Within ωB97M-V/SMD//B3LYP-D4, the breaking of the Si-N bond by H2F3⁻(aq) in SiN_x modeled as the cluster Si(NH2)2(OH)-NHSiH3 (explicit solvation by 3 further H2O, 1 mol dm⁻³ etchant, by an associative mechanism) (remark: this method missed its lab check) is found to have a relative electronic energy of the product complex (separated reactants set to zero) of -158.6 kJ/mol.

Within ωB97M-V/SMD//B3LYP-D4, aqueous-phase rupture of the Sn–O linkage by HF in a tin-oxo photoresist modeled as the cluster Sn(OH)3-OSn(OH)2CH3 (3 added explicit waters, c(etchant) = 1 mol/L, via initial addition of the new group to the metal) (remark: this method missed its lab check; includes the metal's uptake of water; the metal may hold too few waters; forms with a further bridge, which can be much lower, were left out) is found to have a relative electronic energy of the product complex (separated reactants set to zero) of -112.3 kJ/mol.

Si-N bond breaking by acid hydrolysis (H3O⁺, aqueous) in the Si(CH3)2(NH2)-NHSiH3 cluster model of SiCN (explicit solvation by 3 further H2O, 1 mol dm⁻³ etchant, by an associative mechanism) was studied in ωB97M-V/SMD//B3LYP-D4 (remark: this method missed its lab check), where its relative electronic energy of the product complex (separated reactants set to zero) equals -121.1 kJ/mol.

the aqueous cleavage of the Si-Ge bond of Si(OSiH3)2(GeH3)-GeH3 (a cluster model of SiGe under its native oxide) by HF (explicit solvation by 3 further H2O, 1 mol dm⁻³ etchant, by an associative mechanism) was studied in ωB97M-V/SMD//B3LYP-D4 (remark: this method missed its lab check), where its relative electronic energy of the product complex (separated reactants set to zero) equals -132.0 kJ/mol.